DFT results

Q: What does r²SCAN+rVV10 give for W interstitial inside the layer of free-standing monolayer 2H-MoS2?
A: The preferred charge state when the Fermi level lies at the middle of the band gap is 0.00 e.

Q: What does dielectric-dependent range-separated hybrid r²SCAN give for OH on Sb's site in free-standing monolayer antimonene (buckled honeycomb)?
A: The preferred charge state when the Fermi level lies at the middle of the band gap is 0.00 e, the highest stable charge state is 1 e and the lowest thermodynamically stable charge state is -1 e.

Q: What does rev-vdW-DF2 with HSE06 band edges give for K replacing Ge in zinc-blende Ge0.5Si0.5 (each chemical potential set to the energy per atom of the pure element) (remark: not converged with the cell's size; not checked against measurements)?
A: The favoured charge state with the Fermi energy at the middle of the band gap is 0.00 e.

Task: estimate the r²SCAN+rVV10 result for Si_S point defect in suspended monolayer GaS.
Answer: preferred charge state when the Fermi level lies at the middle of the band gap 0.00 e

Task: estimate the rev-vdW-DF2 result for 4% biaxially tensile-strained free-standing ML 2H-WSe2 containing one Ta_W defect.
Answer: preferred charge state when the Fermi level lies at the middle of the band gap -1 e

Q: What does r²SCAN+rVV10 give for monolayer phosphorene (free-standing) containing Ni_P?
A: The preferred charge state when the Fermi level lies at the middle of the band gap is 0.00 e.

Q: What does HSE06 give for Fe on Pd's site in free-standing monolayer PdSe2 (pentagonal)?
A: The preferred charge state when the Fermi level lies at the middle of the band gap is 0.00 e, the highest stable charge state is 1 e and the lowest thermodynamically stable charge state is 0.00 e.

Task: estimate the rev-vdW-DF2 result for F at the S site of a free-standing 2H-phase Janus MoSSe monolayer.
Answer: preferred charge state when the Fermi level lies at the middle of the band gap 1 e